Simulation summary

When a vacancy of Hf in monoclinic HfO2 [P21/c] (net spin 0 μB at charge -2 and 1 μB at charge -3, in a metastable form at charge -2) is calculated with HISS + one-dimensional multiphonon theory with HSE06 coupling (remark: one charge is never the lowest (negative U); a lower electronic state was found; the carrier changes its orbital on the way; one vibration describes it poorly; the host also self-traps holes; other routes probably dominate; such values missed their lab check badly, and real capture can be far faster), the hole-capture cross section of the -3 charge state at 300 K, direct multiphonon process is 1.3e-17 cm².
When a Nb substitutional on Ga in wurtzite GaN (net magnetization 0 μB (q = +2), 1 μB (q = +1)) is calculated with DD-r2SCAN + one-dimensional multiphonon theory with HSE06 coupling (remark: from an extrapolated curve; other routes probably dominate; such values missed their lab check badly, and real capture can be far faster), the direct multiphonon electron capture cross-section at 300 K, charge state +2 is 7.4e-18 cm².
When an Os substitutional on Si in β-N4Si3 [P6_3/m] (net magnetization 1 μB (q = -3), 2 μB (q = -4)) is calculated with HSE06 + one-dimensional multiphonon theory (remark: one charge is never the lowest (negative U); the spin is unsure; an unsure charge correction; the repulsion is overstated; such values missed their lab check badly, and real capture can be far faster), the direct multiphonon electron capture cross-section at 300 K, charge state -3 is 1e-22 cm², the direct multiphonon electron capture cross-section at 450 K, charge state -3 is 8.6e-22 cm², the electron capture coefficient C_n at 300 K by direct multiphonon capture, initial charge state -3 is 1.4e-15 cm³/s and the local Arrhenius activation energy of the electron-capture cross-section σ_n at about 300 K, trap charge -3 before capture is 0.15 eV.
When H in an interstitial position paired with H in an interstitial position in 4H-CSi [P6_3mc] (net magnetization 1 μB (q = -1), 0 μB (q = -2)) is calculated with DD-r2SCAN + one-dimensional multiphonon theory with HSE06 coupling (remark: one charge is never the lowest (negative U); the pair isn't bound at some charges; the carrier changes its orbital on the way; such values missed their lab check badly, and real capture can be far faster), the direct multiphonon electron capture cross-section at 300 K, charge state -1 is 3e-19 cm².
When a substitutional Nb atom in c-Si (net magnetization 1 μB (q = 0), 2 μB (q = -1)) is calculated with r2SCAN + one-dimensional multiphonon theory with HSE06 coupling (remark: other routes probably dominate; such values missed their lab check badly, and real capture can be far faster), the direct multiphonon electron capture cross-section at 300 K, charge state 0 is 5.9e-23 cm².
When vanadium (V, which isn't a vacancy) on Ga's site in InGaZnO4 [P2/m] (with its cations ordered, net spin 1 μB at charge +1 and 2 μB at charge 0) is calculated with HISS + one-dimensional multiphonon theory with HSE06 coupling (remark: the carrier changes its orbital on the way; from an extrapolated curve; depends on where the coupling is taken; such values missed their lab check badly, and real capture can be far faster), the hole-capture cross section of the 0 charge state at 300 K, direct multiphonon process is 4e-20 cm².